DFT results

Within LDA, polar orthorhombic (Pca21) Hf0.5Zr0.5O2 with Sr on 6.25% of the cation sites and Ta on 12.5% of the cation sites (stress-free, one quasi-random Hf13Zr13Ta4Sr2O64 cell, single domain, axis 1 the long one and 3 along the polarization as counted from fluorite) (remark: not checked against measurements) is found to have a stiffness coefficient C44 of 81 GPa, a stiffness coefficient C55 of 81 GPa and a stiffness coefficient C66 of 114 GPa.
Pca2₁ ZrO2 with 18.8% Tb on cation sites, compensated by vacancies on 4.69% of O sites (stress-free, one quasi-random Zr26Tb6O61 cell, single domain, axis 1 the long one and 3 along the polarization as counted from fluorite) was studied in HSE06 (remark: not checked against measurements; the polar phase is strongly distorted; a more distorted form of the stress-free polar phase is lower), where its stiffness coefficient C44 equals 66 GPa, its stiffness coefficient C55 equals 53 GPa and its stiffness coefficient C66 equals 73 GPa.
polar orthorhombic (Pca21) ZrO2 with C on 3.12% of the anion sites and compensating vacancies on 3.12% of the O sites (stress-free, Zr32C2O60 cell, single domain, axis 1 the long one and 3 along the polarization as counted from fluorite) was studied in HSE06 (remark: not checked against measurements), where its stiffness coefficient C44 equals 75 GPa, its stiffness coefficient C55 equals 70 GPa and its stiffness coefficient C66 equals 100 GPa.
polar orthorhombic (Pca21) HfO2 with Sr on 6.25% of the cation sites and Nb on 12.5% of the cation sites (stress-free, one quasi-random Hf26Nb4Sr2O64 cell, single domain, axis 1 the long one and 3 along the polarization as counted from fluorite) was studied in r²SCAN (remark: not checked against measurements), where its stiffness coefficient C44 equals 82 GPa, its stiffness coefficient C55 equals 69 GPa and its stiffness coefficient C66 equals 109 GPa.